First-principles data

Calculations on Ho3CuSiS7 in P63 with r2SCAN yield a first-neighbor distance r(Si–S) of 2.10 angstrom, a first-neighbor distance r(Cu–S) of 2.22 angstrom and a first-neighbor distance r(Ho–S) of 2.74 angstrom.